{"compound": "oxygen vacancy in low-density amorphous InGaZnO4 (5.24 g/cm³)", "system": "168-atom sample no. 7", "method": "HSE06 (relaxed in HSE06)", "remark": "a learned potential made the glass; not checked against measurements; corrected for the glass's own relaxation; a lower path may be missing", "long-range migration barrier from the deepest site (charge +2) [eV]": 1.45}
{"compound": "non-crystalline SiO2 with 4.1 surface OH groups per square nanometer", "system": "diethylzinc adsorbed on a full inhibitor layer of (dimethylamino)trimethylsilane (bound by SiMe3(NMe2) + H* → SiC3H9* + C2H7N; 2.8 per nm²), 1.45 nm² cell", "method": "r2SCAN+rVV10", "remark": "not checked against measurements; one patch of a glass that a learned potential made; the slab has a lower form", "molecular adsorption energy (negative if bound) [eV]": -0.58}
{"compound": "O solute at the Σ7(21-30)[0001] STGB in hcp Ru", "system": "one solute atom per 0.61 nm²", "method": "RPBE", "remark": "only its sign in r2SCAN was checked against measurements; the host has moments that may be an artifact", "Rice-Wang change in the work of separation per solute atom (negative if embrittling) (solute left where the cleavage finds it) [eV]": -2.22}
{"compound": "non-crystalline Al2O3 carrying 7.2 OH per nm² of surface", "system": "F atom (in a molecule with no bond to the surface; bonded to H; accepting 2 H bonds from O, donating an H bond to O) of intact adsorbed HF, coverage 0.90 per nm²", "method": "PBEsol ΔSCF on r2SCAN+rVV10 geometries", "remark": "not checked against measurements; one small patch, and a learned potential made the glass; the surface is metastable, as it has a lower form; at best metastable, as a reacted form is lower", "core-level F 1s binding-energy shift (relative to F bonded to H in gaseous HF) [eV]": -3.93}
{"compound": "non-crystalline HfO2 with 6.7 surface OH groups per square nanometer", "system": "reaction TiCl4 → TiCl3* + Cl*, 1.19 nm² cell", "method": "r2SCAN+rVV10", "remark": "this method missed its lab check on barriers; a lower path may exist; a proton moves first, over the path's highest saddle; includes a surface proton's move; one patch of a glass that a learned potential made; other bonds change too; the adsorbed molecule has a nearly broken bond", "activation barrier (from the adsorbed state) [eV]": 0.57}
{"compound": "bare TiN(100)", "system": "S atom (bonded to H and C, and to Ti of the surface) of intact adsorbed BuSH, coverage 0.86 per nm²", "method": "PBEsol ΔSCF on r2SCAN+rVV10 geometries", "remark": "its lab check passed, but had no case like this", "core-level S 2p3/2 binding energy (from the Fermi level, calibrated to one measured line) [eV]": 164.31}
{"compound": "atomic H adsorbed on Si(111), with one F on each top Si atom", "system": "coverage 0.87 per nm²", "method": "r2SCAN+rVV10", "remark": "an idealized termination; a bond of the surface opens", "net Bader charge on the adsorbate [e]": -0.67, "vacuum level shift on adsorption [eV]": -0.07, "magnitude of the adsorbate's Hirshfeld spin moment [μB]": 0.03}
{"compound": "surface reaction Mo(CH3)Br3_ads → MoBr3_ads + CH3_ads over Mo(110)", "method": "rev-vdW-DF2", "remark": "this method missed its lab check; the path may rise further; only an estimate, as no saddle converged; a reactant or product has no intact minimum; further bonds break past the saddle", "activation barrier from the adsorbed reactant [eV]": 0.05}
{"compound": "a Si dangling bond (backed by three C) near the interface of Al2O3 on 4H-SiC(0001)", "system": "0.8 Å into the 4H-SiC from interface 1, the Si face, (0001), of 4H-SiC against Al2O3, total charge +1, reaction: Si-H + H in a bond of the channel → bare Si + H2", "method": "HISS", "remark": "one path at one site in one model; an end point may not be fully relaxed; the path dips below its end; the same calculation in HSE06 missed its lab check", "energy of the final state relative to the neutral dangling bond alone, H2 in the gas and a hole at the valence edge of 4H-SiC [eV]": -2.09}
{"compound": "bare NiSi(010), in the setting Pnma, whose b is the shortest axis", "system": "reaction MoOCl4 → MoOCl3* + Cl*, 1.13 nm² cell", "method": "r2SCAN+rVV10", "remark": "this method missed its lab check on barriers; a structure isn't fully relaxed; the path was followed in a higher electronic state; the slab has a lower form", "activation barrier (from the adsorbed state) [eV]": 0.36, "transition-state energy (relative to the separated reactants) [eV]": -4.28}